Calculated properties

With r²SCAN, we obtain for RbAg2CuS2 (I4/mmm) a computed band-gap energy of 0.7 eV.

Calculations on Ag2SnSb (Fm-3m) with HSE06 yield a minimum optical phonon frequency ω_min at the Γ point (imaginary modes negative) of 67.25 cm^-1.

Calculations on SrMn2Sn2 (I4/mmm) with PBEsol+SOC yield a magnetization M of 0.0 μB/atom.

With r²SCAN, we obtain for BaCd3Se4 (P63/mmc) a computed E_g^dir of 1.026 eV.

With optPBE-vdW, we obtain for Al3Ga (Pm-3m) an enthalpy of formation of 0.0 eV per atom.

Calculations on TiAs (P-6m2) (-2% biaxial strain in the (0001) plane) with LDA yield a volume per atom of 16 Å³ per atom.

Calculations on Zn3STe2 (Cc) with r²SCAN yield a volume per atom of 25 Å³ per atom.

Calculations on TiRuRhMg (F-43m) with HSE06 (remark: doubtful: it includes the strain energy of another functional's geometry) yield an enthalpy of formation of -0.7 eV per atom.